DFT results

* monoclinic hafnium oxide (P2_1/c), N replacing O (NO), O site in a shell of 3 Hf, mean radius 2.08 Å, charge states +4 and +3 with net moments of 1 μB and 0 μB respectively, the +3 state being metastable: HISS (remark: it has rearranged away from the named sites; one charge is never the lowest (negative U)) mass-weighted atomic displacement between the relaxed +4 and +3 charge states 3.49 amu^½ Å, max. atomic displacement, +4/+3 0.32 Å